First-principles data

crystal; case; method; Bader charge of one O atom 1.8 Å from the defect center [e]; average Bader charge of 2 O atoms 1.9 Å from the defect center [e]; Bader charge of one O atom 2.4 Å from the defect center [e]; Bader charge of one O atom 2.9 Å from the defect center [e]; average Bader charge of 3 O atoms 3.0 Å from the defect center [e]; Bader charge of one Hf atom 3.0 Å from the defect center [e]
monoclinic HfO2; Cu interstitial defect neighboring an In dopant on a Hf site (Cu_i–In_Hf), in the q = 0 charge state; r²SCAN; -1.33; -1.29; -1.34; -1.29; -1.31; 2.64